DFT results

[PBEsol] TiAl (P-6m2), 3 + 3 superlattice: c-axis resistivity–mean free path product = 12.46 10⁻¹⁶ Ω m²
[MACE-MPA-0 (machine-learned potential)] InLiO (P4/mmm, #123): V/N = 13.6 Å^3/atom
[PET-OMat-S (machine-learned potential)] HfNbSi2C4 (P3m1, #156), periodic 1/1 multilayer: formation energy = 0.05 eV per atom
[rev-vdW-DF2] WMoS4 (P-6m2, #187) (remark: doubtful: it includes the strain energy of another functional's geometry): formation energy = -1.01 eV per atom
[r2SCAN] La6LuSc (Pmm2, #25), periodic 3/3 multilayer: mean interatomic distance between lutetium and its 12 nearest neighbouring atoms = 3.676 Å
[LDA] TaS2, atomically thin sheet, bilayer, 0° twist, S over deeper-lying S: electron work function = 5.34 eV
[HSEsol] ZrSSe, sheet, two layers, turned 180°, S over Se: calculated band gap = 1.04 eV
[PBE] Ni2SbAs (P-6m2, #187): calculated band gap = 0.00 eV
[HSE06] MoS2, atomically thin sheet, two monolayers stacked with a 180° twist, sulfur above molybdenum: ionization potential = 5.87 eV
[PBEsol] MgZnCd2O4 (P4/mmm, #123), periodic 1/1 multilayer: calculated band gap = 0.00 eV
[PBE] BaSrPt2Al2 (Pmm2), 2 + 2 superlattice: formation energy = -0.81 eV per atom
[PBE+D3] Bi2S3, sheet, two layers, parallel, S over Bi: interlayer binding energy Eb of the two sheets = 0.316 J m-2